Calculated properties

r2SCAN shifted to the HSE06 gap predicts that AuYO2 [P63/mmc] has a refractive index at 589 nm (across c) of 2.41 and a refractive index at 589 nm (along c) of 2.23.

DFT (r2SCAN) predicts that InCoMg4 [Immm] has a states at the Fermi level of 0.22 per eV per atom.